Computed values

- rhombohedral KLaO2(10-14)/tetragonal tin monoxide (001) stack: r2SCAN+rVV10 with HSE06 band edges valence band discontinuity ΔEv (positive if higher in the film) -0.817 eV, conduction band discontinuity ΔEc (positive if higher in the film) 4.07 eV
- rhombohedral Ba3Nb2O8(0001)/cubic lead sulfide (100) stack: r2SCAN+rVV10 with HSE06 band edges valence band discontinuity ΔEv (positive if higher in the film) -3.09 eV, conduction band discontinuity ΔEc (positive if higher in the film) 2.66 eV
- cubic silicon(110)/orthorhombic bismuth metasilicate (110) stack, fit 2: r2SCAN+rVV10 with HSE06 band edges valence band discontinuity ΔEv (positive if higher in the film) 1.97 eV, conduction band discontinuity ΔEc (positive if higher in the film) -0.650 eV
- cubic zinc selenide (111)A/rhombohedral indium monoselenide (0001) stack: r2SCAN+rVV10 with HSE06 band edges valence band discontinuity ΔEv (positive if higher in the film) 0.649 eV, conduction band discontinuity ΔEc (positive if higher in the film) 1.87 eV
- rhombohedral RbLuO2(10-14)/rhombohedral RbDyO2(10-14) stack: r2SCAN+rVV10 with HSE06 band edges (remark: 4f levels left out) valence band discontinuity ΔEv (positive if higher in the film) 0.0934 eV, conduction band discontinuity ΔEc (positive if higher in the film) 0.227 eV
- P21/c HfO2(10-1) on P63mc ZnO(10-10): r2SCAN+rVV10 with HSE06 band edges valence band discontinuity ΔEv (positive if higher in the film) -0.210 eV, conduction band discontinuity ΔEc (positive if higher in the film) 2.93 eV; vs lab value: the interface of ZnO with HfO2: conduction band offset 2.29 eV (HfO2's edge is the higher)
- Fm-3m K2S(110) on Fm-3m RbI(110): r2SCAN+rVV10 with HSE06 band edges valence band discontinuity ΔEv (positive if higher in the film) 1.50 eV, conduction band discontinuity ΔEc (positive if higher in the film) 0.254 eV
- cubic potassium chloride (100)/cubic scandium oxide (100) stack: r2SCAN+rVV10 with HSE06 band edges valence band discontinuity ΔEv (positive if higher in the film) -0.748 eV, conduction band discontinuity ΔEc (positive if higher in the film) 0.160 eV
- F-43m AlP(100) on I41/amd TiO2(112): r2SCAN+rVV10 with HSE06 band edges valence band discontinuity ΔEv (positive if higher in the film) 2.43 eV, conduction band discontinuity ΔEc (positive if higher in the film) 1.10 eV
- F-43m BP(110) on P21/c LaTaO4(100): r2SCAN+rVV10 with HSE06 band edges valence band discontinuity ΔEv (positive if higher in the film) 2.89 eV, conduction band discontinuity ΔEc (positive if higher in the film) -0.160 eV
- cubic sodium iodide (110)/trigonal selenium(10-10) stack: r2SCAN+rVV10 with HSE06 band edges valence band discontinuity ΔEv (positive if higher in the film) -0.676 eV, conduction band discontinuity ΔEc (positive if higher in the film) 2.22 eV
- cubic potassium chloride (100)/tetragonal gold(I) iodide (001) stack, fit 2: r2SCAN+rVV10 with HSE06 band edges valence band discontinuity ΔEv (positive if higher in the film) -2.12 eV, conduction band discontinuity ΔEc (positive if higher in the film) 2.37 eV
- cubic lithium chloride (100)/rhombohedral magnesium cyanamide (01-12) stack: r2SCAN+rVV10 with HSE06 band edges valence band discontinuity ΔEv (positive if higher in the film) -1.50 eV, conduction band discontinuity ΔEc (positive if higher in the film) 1.36 eV
- orthorhombic copper antimony disulfide (001)/cubic strontium zirconate (100) stack: r2SCAN+rVV10 with HSE06 band edges valence band discontinuity ΔEv (positive if higher in the film) 1.13 eV, conduction band discontinuity ΔEc (positive if higher in the film) -2.08 eV
- tetragonal magnesium fluoride (100)/rhombohedral BiAlO3(11-20) stack: r2SCAN+rVV10 with HSE06 band edges valence band discontinuity ΔEv (positive if higher in the film) -3.32 eV, conduction band discontinuity ΔEc (positive if higher in the film) 2.63 eV
- trigonal magnesium bromide (0001)/orthorhombic YCuS2(100) stack, fit 2: r2SCAN+rVV10 with HSE06 band edges valence band discontinuity ΔEv (positive if higher in the film) -1.69 eV, conduction band discontinuity ΔEc (positive if higher in the film) 1.12 eV